[transition-state theory on r2SCAN+rVV10] bare (100) face of TiN, reaction WF6 → WF5* + F* at a full inhibitor layer of acetylacetone (enol) (bound by Hacac → C5H7O2* + ½ H2; 3.4 per nm²), 1.78 nm² cell, gas at 10 Pa (remark: not checked against measurements; a product has no bond to the surface, and might desorb; each molecule is taken to wait as the bound ion; its electronic state is in doubt; with estimated vibrations): lg(k_rev/s⁻¹), T = 400 °C = 1.9
[transition-state theory on r2SCAN+rVV10] clean (110) facet of W, reaction SiH2(NEt2)2 → SiH(NEt2)2* + H* (SiH2(NEt2)2 = bis(diethylamino)silane) at a full inhibitor layer of butanethiol (bound by BuSH → C4H9* + S* + ½ H2; 2.7 per nm²), less one molecule per cell,, 1.48 nm² cell, gas at 10 Pa (remark: not checked against measurements; an unconfirmed saddle; with estimated vibrations): lg(k_rev/s⁻¹), T = 250 °C = 12.8, log10 of the reaction probability at 250 °C = 0.0
[transition-state theory on rev-vdW-DF2//r2SCAN+rVV10] clean (0001) facet of Ru, reaction Ru(C6H6)(chd) → C12H13Ru* + H* (by C-H scission; Ru(C6H6)(chd) = (benzene)(1,3-cyclohexadiene)ruthenium), 1.01 nm² cell, gas at 10 Pa (remark: this method missed its lab check on sticking probabilities; crowded by its periodic images): lg(k_rev/s⁻¹), T = 250 °C = 8.8, log10 of the reaction probability at 250 °C = 0.0